First-principles data

SbO(PO₄) (C2/c) by r2SCAN meta-GGA => electron effective mass me* at 11° from c 0.54 m_e, effective mass of conduction electrons along a direction inclined 11° to the reciprocal lattice vector a* 0.69 m_e, electron effective mass along the b axis 0.74 m_e